## MnPd6Ge (#123)
r2SCAN results
net magnetization: 0.61 μ_B/atom

## Cu2(OH)3Cl (#12)
r²SCAN+U results
net magnetization: 0.00 μ_B/atom

## Y5ScCu4 (#123)
r2SCAN results
net magnetization: 0.00 μ_B/atom

## FeGa2Al6 (#189)
r2SCAN results
net magnetization: 0.00 μ_B/atom

## Ba3Ni3Zn (#63)
r2SCAN results
net magnetization: 0.00 μ_B/atom

## LiPuO3 (#62)
r²SCAN+U results
net magnetization: 0.60 μ_B/atom

## NaAm2S3 (#71)
r2SCAN results
net magnetization: 2.17 μ_B/atom

## VNi15Al4 (#123)
r2SCAN results
net magnetization: 0.13 μ_B/atom

## FrCeTe2 (#166)
r²SCAN+rVV10 results
net magnetization: 0.00 μ_B/atom

## Ba3Cu3Sc4O12 (#140)
r²SCAN+U results
net magnetization: 0.14 μ_B/atom

## MnBrF (#11)
r²SCAN+U+rVV10 results
net magnetization: 0.00 μ_B/atom

## ZnMnIn2Br6 (#1)
r²SCAN+U+rVV10 results
net magnetization: 0.00 μ_B/atom

## alpha-CoI2 (#164)
r²SCAN+U+rVV10 results
net magnetization: 0.00 μ_B/atom

## NbV2Ga4 (#139)
r2SCAN results
net magnetization: 0.00 μ_B/atom

## CaLaCo2Ge4 (#38)
r2SCAN results
net magnetization: 0.00 μ_B/atom

## Cs3Np2OCl10 (#12)
r²SCAN+U results
net magnetization: 0.31 μ_B/atom

## Cs3AcU2Se6 (#12)
r²SCAN+rVV10 results
net magnetization: 0.50 μ_B/atom

## SrCaCuO3 (Imm2)
r²SCAN+U results
net magnetization: 0.00 μ_B/atom

## NiIr (#62)
r2SCAN results
net magnetization: 0.27 μ_B/atom

## AmO2F2 (#166)
r²SCAN+rVV10 results
net magnetization: 0.00 μ_B/atom

## Nb6NiPd (#139)
r2SCAN results
net magnetization: 0.00 μ_B/atom

## C26H36MnN2O14 (#2)
r²SCAN+rVV10 results
net magnetization: 0.06 μ_B/atom

## Li2CuSiO4 (#121)
r2SCAN results
net magnetization: 0.00 μ_B/atom

## VCo7 (#187)
r2SCAN results
net magnetization: 1.12 μ_B/atom

## Rb3Sr(BO3)2 (#164)
r2SCAN results
net magnetization: 0.08 μ_B/atom

## Y4GeAs2 (#122)
r2SCAN results
net magnetization: 0.27 μ_B/atom

## EuNiGe (#14)
r2SCAN results
net magnetization: 2.31 μ_B/atom

## Ti4Co2Al5 (#10)
r2SCAN results
net magnetization: 0.00 μ_B/atom

## Yb3AgO6 (#2)
r2SCAN results
net magnetization: 0.00 μ_B/atom

## CuCrO3 (#2)
r²SCAN+U results
net magnetization: 0.20 μ_B/atom

## Li4BaYb2As4 (#71)
r2SCAN results
net magnetization: 0.03 μ_B/atom

## Ca3LaFe4O12 (#6)
r²SCAN+U results
net magnetization: 0.00 μ_B/atom